## DyVO4 (I41/a), ion: H, by: interstitial, directions: 3
a search for hops corrected in HSE06 (with a learned potential, which alone relaxed some or all structures) results
migration barrier for interstitial H in all three directions, by HSE06: 0.60 eV

## cubic perovskite SrTiO$_3$, ion: H, by: interstitial, directions: 3
a search for hops corrected in HSE06 (with a learned potential, which alone relaxed some or all structures) results
migration barrier for interstitial H in all three directions, by HSE06: 0.33 eV

## zircon ThGeO$_4$, ion: H, by: interstitial, directions: 3
a search for hops corrected in HSE06 (with a learned potential, which alone relaxed some or all structures) results
migration barrier for interstitial H in all three directions, by HSE06: 0.51 eV

## La$_2$MgSiO$_6$ (#148), ion: H, by: interstitial, directions: 3
a search for hops corrected in HSE06 (with a learned potential, which alone relaxed some or all structures) results
migration barrier for interstitial H in all three directions, by HSE06: 0.33 eV

## corundum-type In$_2$O$_3$ (#167), ion: H, by: interstitial, directions: 3
HSE06 (on a learned potential's structures, which DFT didn't relax again where its forces were small, with any size correction from that potential's own relaxations, and in HSE06's lattice) results
migration barrier for interstitial H in all three directions, by HSE06: 0.73 eV